DFT results

zircon (ZrSiO$_{4}$) / r2SCAN+rVV10 / enthalpy of formation: -3.48 eV/atom; vs experiment: formation enthalpy -2031.2 kJ/mol, or -3.5087 eV/atom (α, 298 K)
Mo$_{6}$LaS$_{8}$ (R$\bar{3}$) / PBE / enthalpy of formation: -0.97 eV/atom
Ho2V2O7 (Fd-3m) / r2SCAN+U / enthalpy of formation: -3.24 eV/atom
MoWO$_{6}$ (P$\bar{1}$) / r2SCAN+U / enthalpy of formation: -2.04 eV/atom
LaBiBr6 (R3) / PBE / enthalpy of formation: -1.39 eV/atom
NiSiO$_{3}$ (R$\bar{3}$) / r2SCAN / enthalpy of formation: -2.19 eV/atom
In$_{4}$Ni$_{2}$Ba$_{13}$ (C2) / r2SCAN / enthalpy of formation: -0.18 eV/atom
Cu$_{2}$RbAs (I4$_{1}$/amd) / HSE06 / enthalpy of formation: -0.22 eV/atom